Within PET-OMat-S (machine-learned potential), NiCu2Si (I-4m2) is found to have a volume of 11.5 Å³/atom.
Within PET-OMat-S (machine-learned potential), monoclinic Ca1 Cd2 Ga2 N4 (Cm) is found to have a shear modulus (Hill average) of 51.91 GPa, a Young's modulus (Hill average) of 133.8 GPa, a Poisson's ratio (Hill average) of 0.289, a longitudinal speed of sound in a polycrystal of 5.424 km/s, a transverse speed of sound in a polycrystal of 2.954 km/s and an elastic Debye temperature of 404.3 K.